Formula  System  Method  Remark  Quadrupole coupling C_Q of ¹⁷O [MHz]
Ga2O3 in the amorphous state  O atom (bonded to 3 Ga at 1.86 to 1.96 Å), quenched structure 6, no defects  HSE06 on r2SCAN geometries  such values missed their lab check; a learned potential made the glass  6.11
amorphous 1:4:1 indium-gallium-zinc oxide  O atom (bonded to 1 In, 2 Ga and 1 Zn at 1.95 to 2.33 Å), quenched structure 7, no defects  HSE06 on r2SCAN geometries  such values missed their lab check; a learned potential made the glass  1.48
amorphous 1:3:6 indium-gallium-zinc oxide  O atom (bonded to 1 Ga and 3 Zn; 3.15 Å from the defect) at interstitial H (charge -1; as a hydroxyl; nearest metals Zn at 2.4 Å, Zn at 2.4 Å, Ga at 2.6 Å, In at 2.7 Å and Ga at 3.0 Å)  HSE06 on r2SCAN geometries  such values missed their lab check; a learned potential made the glass; metals trap two of the electrons, and in HSE06 such forms are almost never as stable as charge +1; includes a lasting rearrangement of the glass  -3.38
amorphous 5:1:3 indium-gallium-zinc oxide  O atom (bonded to 1 Ga and 2 Zn; 2.87 Å from the defect) at an O vacancy holding two H (charge 0; as two H on metals; the missing O was bonded to 2 In, 1 Ga and 1 Zn; nearest metals Zn at 2.1 Å, Ga at 2.1 Å, In at 2.2 Å, In at 2.3 Å and In at 3.4 Å)  LAK on r2SCAN geometries  such values missed their lab check; a learned potential made the glass; the sign means little, as η is near 1  3.97